Computed values

Within DD-PBE0 on HSE06 geometries, Al on Si's site next to Si on N's site in β-Si3N4 (P63/m) (charge +1, spin 1/2, on the N site with 3 Si at a mean 1.73 Å, about C1 symmetry, nucleus: N with 2 Si at 1.70 to 1.71 Å and 1 Al at 1.78 Å, 2.94 Å from the atom with the most spin) (remark: this charge is never the stable one; the sign means little, as η is near 1) is found to have a quadrupole coupling eQVzz/h of ¹⁴N of 1.25 MHz.